Calculated properties

formula  system  method  remark  result
a free-standing (001) film of 6 cation layers cut from monoclinic (P21/c) ZrO2  2×1 cell, bare, doped with 1 N for O and 1 F for O per 54 Å² cell, dopants in the outermost cation layer  PBEsol on r2SCAN+rVV10 geometries  not checked against measurements  solution energy (taking up HF and NH3 and giving off H2O) 0.905 eV per N; change on doping in the vacuum-level step (face near the dopants minus far face) -0.26 eV
a free-standing (001) film of 6 cation layers cut from antipolar orthorhombic (Pbca) Hf0.5Zr0.5O2  indexed on a 10.0 × 5.2 × 5.1 Å cell, Hf and Zr in alternate planes, bare, doped with 2 N for O and 1 O vacancy per 53 Å² cell, dopants in the middle layers  r2SCAN+rVV10  not checked against measurements; the doped film is only metastable; includes a lasting rearrangement of the host; includes a rearrangement of a face  solution energy (taking up NH3 and giving off H2O) 3.113 eV per N; magnitude of the change on doping in the vacuum-level step 0.47 eV